DFT results

| Compound | Space group | Method | Calculated bandgap [eV] |
|---|---|---|---|
| Cs7(CN)Br6 | R3 | r²SCANh | 5.97 |